Ga2Al4P3As3 (P-4m2) by GGA-PBEsol -> hole mass (harmonic mean over directions) 0.258 m_e, shear modulus (Hill average) 44.23 GPa, Young's modulus (Hill average) 111.7 GPa, elastic constant C11 146.6 GPa, elastic constant C12 31.20 GPa